First-principles data

At the DFT-PBEsol level, Pd2 Sn3 Y3(10$\bar{1}$0) surface (#189) (6.5 Å thick film) shows a WF of 3.74 eV.
According to DFT-PBEsol, Ce2 Cu2 Mg1(100) surface (#127) (3.9 Å thick film) has a WF of 2.90 eV.
At the DFT-HSE06 level, Fe4 Rh5 Zn1(101) surface (#123) (11.6 Å thick film) shows a WF of 3.79 eV.
At the DFT-HSE06 level, In1 Ni1 Y1(10$\bar{1}$0) surface (#189) (19.1 Å thick film) shows a WF of 3.21 eV.
At the DFT-HSE06 level, Ag1 In1 Pt1 Sc1(110) surface (#216) (9.3 Å thick film) shows a WF of 4.11 eV.
At the DFT (LDA) level, Au1 Ni1 Y1(001) surface (#14) (6.8 Å thick film) shows a WF of 3.81 eV.
According to r2SCAN+SOC, Au1 Ca4 N2 Sn1(010) surface (#38) (5.2 Å thick film) has a WF of 2.97 eV.
According to DFT-PBEsol, a (0001) film of Mg4IrCu2 (about 14 Å thick (on the ordered crystal's own axes)) has a WF of 3.40 eV.
According to TM, a nanosheet of Co1 S1 Se1 (#156) (2 layers thick) (remark: doubtful) has a WF of 5.37 eV.
At the DFT-PBEsol level, Ca1 La3 Pt2(110) surface (#26) (4.3 Å thick film) shows a WF of 2.75 eV.
According to DFT-PBEsol, the (11-20) surface of La2Pt3PdSn2 (P3m1) (9.2 Å film) has a WF of 3.75 eV.
At the DFT-PBEsol level, the (100) facet of iron platinum (FePt) (#12) (4.3 Å thick film) shows a WF of 5.20 eV.
At the DFT-PBEsol level, a (100) surface slab of La3 Pd1 (approximately 7 Å thick) shows a WF of 2.98 eV.
According to r2SCAN+D4, As2 In5 P3(11$\bar{2}$0) surface (#166) (3.9 Å thick film) has a WF of 4.66 eV.
At the DFT-PBEsol level, the (10-10) surface of Ti3Mo3Al2 (R32) (8.1 Å film) shows a WF of 4.05 eV.
At the TM level, Ir1 P1 Te1(010) surface (#31) (9.8 Å thick film) shows a WF of 4.77 eV.
According to r2SCAN+D3(BJ), Pd5 Zn1(10$\bar{1}$0) surface (#189) (8.2 Å thick film) has a WF of 4.61 eV.
At the WC level, Ge2 Nb1 Ta2(100) surface (#127) (6.8 Å thick film) shows a WF of 4.58 eV.
According to optB88-vdW, Ba1 In3 Sr2(110) surface (#123) (8.6 Å thick film) has a WF of 3.31 eV.
According to DFT-r2SCAN, Ge3 La2 Zn6(10$\bar{1}$0) surface (#189) (19.7 Å thick film) has a WF of 3.18 eV.
At the DFT-r2SCAN level, a (111) surface slab of N1 Ni6 Zn2 (thickness ≈ 12 Å, indices referred to the ordered cell, Cu substituted for the outermost Ni) shows a WF of 4.93 eV.
At the DFT-r2SCAN level, Au6 Cr1 Pd5(001) surface (#71) (6.0 Å thick film) (remark: not the ground state) shows a WF of 5.20 eV.
At the GAM level, the (101) surface of Ti4IrCo (P4/mmm) (11.5 Å film) shows a WF of 3.15 eV.
At the r2SCAN+SOC level, Rh2 Sn1 Y1(100) surface (#139) (4.5 Å thick film) shows a WF of 3.47 eV.
According to HISS, Co1 Ni2 Pt2 Si4(11$\bar{2}$0) surface (#156) (3.9 Å thick film) has a WF of 4.74 eV.
According to DFT-PBEsol, Ir3 Si1(101) surface (#140) (6.6 Å thick film) has a WF of 5.18 eV.
According to r2SCAN+D3(BJ)+SOC, Ni3Ti-type ZrPt$_{3}$(0001) surface (16.2 Å thick film) has a WF of 5.03 eV.
At the DFT-HSE06 level, C5 Ta4 Zr1(001) surface (#139) (11.2 Å thick film) shows a WF of 3.48 eV. In the lab, Ta0.8Zr0.2C (alloy) shows a work function of 4.01 eV (polycrystal, 1800 K, effective work function for A = 120 A/cm2/K2, vacuum hot-pressed, thermionic emission).
According to DFT-r2SCAN, Ni1 Pd5(10$\bar{1}$0) surface (#155) (8.1 Å thick film) has a WF of 4.62 eV.
According to rev-vdW-DF2, Ru1 Ta8(110) surface (#139) (13.8 Å thick film) has a WF of 5.01 eV.
At the DFT-r2SCAN level, In1 Pt2 Sc3(101) surface (#123) (9.4 Å thick film) shows a WF of 3.83 eV.
According to HSEsol, Rh7 V3(110) surface (#12) (14.5 Å thick film) has a WF of 4.70 eV.